Q: What does GGA-PBEsol give for the Al adatom on single-layer 1T-ZrS2 (remark: the same calculation in r2SCAN+rVV10 missed its lab check on barriers)?
A: The Ed (hopping, easiest direction) is 0.300 eV.

Q: What does r2SCAN+rVV10 give for Ag/Cu(110) (single adatom, 1.5% biaxial compression) (remark: not checked against measurements)?
A: The Ed (hopping, easiest direction) is 0.287 eV, the activation energy for adatom hopping in the second easiest direction is 1.002 eV and the surface exchange barrier is 0.383 eV.

Q: What does GGA-PBEsol give for a single Co adatom on Ir(111) under 1.5% of biaxial compression (remark: not checked against measurements)?
A: The Ed (hopping, easiest direction) is 0.240 eV.

Task: estimate the GGA-PBEsol result for one adsorbed P atom on an Al(110) substrate (remark: the same calculation in r2SCAN+rVV10 missed its lab check on barriers).
Answer: Ed (hopping, easiest direction) 0.743 eV

Q: What does HSE06//r2SCAN+rVV10 give for a single Si adatom on monolayer WSe2 (remark: the same calculation in r2SCAN+rVV10 missed its lab check on barriers; assumes that the spin changes freely along the path)?
A: The Ed (hopping, easiest direction) is 0.390 eV.

Q: What does rev-vdW-DF2 give for a Cl adatom on bare ZrN(100) (remark: the same calculation in r2SCAN+rVV10 missed its lab check on barriers; the saddle is unconfirmed; the program warned about an electronic state)?
A: The Ed (hopping, easiest direction) is 0.174 eV.

Q: What does RPBE give for Mn/Ru(0001) (single adatom, 1.5% biaxial compression) (remark: not checked against measurements)?
A: The Ed (hopping, easiest direction) is 0.139 eV.

Task: estimate the GGA-PBEsol result for one adsorbed Zr atom on an Rh(111) substrate (remark: the same calculation in r2SCAN+rVV10 missed its lab check on barriers).
Answer: Ed (hopping, easiest direction) 0.302 eV

Q: What does rev-vdW-DF2 give for a single H adatom on bare monoclinic ZrO2(-111) (remark: the same calculation in r2SCAN+rVV10 missed its lab check on barriers; it may desorb before it hops)?
A: The Ed (hopping, easiest direction) is 1.687 eV.

Q: What does RPBE give for an isolated Fe atom on pristine Pnma-NiSi(010) (b < a, c) (remark: the same calculation in r2SCAN+rVV10 missed its lab check on barriers; probably depends on the cell's size; functionals disagree on its spin; the thin slab distorts; the surface is metastable, as it has a lower form)?
A: The Ed (hopping, easiest direction) is 1.049 eV and the activation energy for adatom hopping in the second easiest direction is 1.748 eV.

Task: estimate the RPBE result for a single cobalt adatom on cobalt (0001) with a quarter-monolayer nitrogen coverage (remark: not checked against measurements; the added element's arrangement is assumed).
Answer: Ed (hopping, easiest direction) 0.664 eV

Task: estimate the r2SCAN+rVV10 result for a single Ta atom adsorbed on monolayer hexagonal BN (remark: this method missed its lab check on barriers; assumes that the spin changes freely along the path; functionals disagree on its spin).
Answer: Ed (hopping, easiest direction) 0.182 eV

Task: estimate the GGA-PBEsol result for a single Sn adatom on bare InAs(110) (remark: the same calculation in r2SCAN+rVV10 missed its lab check on barriers; the adatom is metastable, as it's lower once it enters or rearranges the surface).
Answer: Ed (hopping, easiest direction) 0.515 eV and activation energy for adatom hopping in the second easiest direction 0.909 eV

Task: estimate the rev-vdW-DF2 result for the Ru adatom on single-layer 1T-HfSe2 (remark: the same calculation in r2SCAN+rVV10 missed its lab check on barriers; assumes that the spin changes freely along the path).
Answer: Ed (hopping, easiest direction) 0.569 eV

Task: estimate the HSE06//r2SCAN+rVV10 result for a single Pt adatom on Si(111), with one H on each top Si atom (remark: the same calculation in r2SCAN+rVV10 missed its lab check on barriers; it lies within the top layers, so is no ordinary adatom; the saddle lies beneath the surface).
Answer: Ed (hopping, easiest direction) 0.515 eV

Q: What does r2SCAN+rVV10 give for one adsorbed Ge atom on an Pt(111) substrate (remark: this method missed its lab check on barriers; the program warned about an electronic state)?
A: The Ed (hopping, easiest direction) is 0.273 eV.

Task: estimate the r2SCAN+rVV10 result for one adsorbed F atom on an Mo(211) substrate (remark: this method missed its lab check on barriers; the slab's magnetism may be an artefact).
Answer: Ed (hopping, easiest direction) 0.463 eV and activation energy for adatom hopping in the second easiest direction 1.146 eV

Q: What does r2SCAN+rVV10 give for a lone tantalum adatom on monolayer WS2 (remark: this method missed its lab check on barriers; the adatom is metastable, as it's lower once it enters or rearranges the surface)?
A: The Ed (hopping, easiest direction) is 0.700 eV.

Task: estimate the RPBE result for one adsorbed Ti atom on an Ni(100) substrate (remark: the same calculation in r2SCAN+rVV10 missed its lab check on barriers).
Answer: Ed (hopping, easiest direction) 0.607 eV and surface exchange barrier 0.936 eV

Task: estimate the RPBE result for Ag/Au(111) (single adatom, 3% biaxial compression) (remark: not checked against measurements).
Answer: Ed (hopping, easiest direction) 0.034 eV